Calculated properties

GaN$_2$Sc in R$\bar{3}$m
functional: vdW-DF-cx
calculated electronic band gap: 1.48 eV